Computed values

HSE06 on r2SCAN geometries run on amorphous InGaZnO4 generated with a cooling rate of 3 K/ps, O atom (neighbours Ga at 1.83 Å (which has 4 O), Ga at 1.87 Å (5 O), In at 2.22 Å (5 O); 3.32 Å from the defect) at an O vacancy (charge 0; the missing O was bonded to 2 In and 1 Zn; nearest metals In at 1.8 Å, In at 1.9 Å, Zn at 2.0 Å, Ga at 3.0 Å and Zn at 3.4 Å) (remark: such values missed their lab check; a learned potential made the glass) finished: ¹⁷O QCC (C_Q) = 5.13 MHz, asymmetry parameter η of the electric field gradient tensor = 0.77